PBE gives Cd<sub>4</sub>HgTe<sub>5</sub> (100) [Imm2] (9.4 Å film) an ionization energy of 5.23 eV.